DFT results

dissociation of adsorbed CH₃CH₂C(O)CHCHCHCH into adsorbed CH₃CH₂C(O)CHCHCCH and H on Mo(110) by RPBE//rev-vdW-DF2 => intrinsic activation energy of the surface step, from the adsorbed reactant 0.41 eV
N₂H₄* dissociation to 2 NH₂* on the Ru(0001) surface covered with 5.9 NH per nm², 1.02 nm² cell by r2SCAN+rVV10//rev-vdW-DF2 (remark: the same calculation in rev-vdW-DF2 missed its lab check on clean surfaces' barriers) => intrinsic activation energy of the surface step, from the adsorbed reactant 0.39 eV, ΔΔE_TS (covered − clean, each vs. gas phase) 0.51 eV